Simulation summary

Calculations on Ge3Sn3Si2 (Cm) with DFT-HSE06 yield a calculated band-gap energy of 0.6 eV.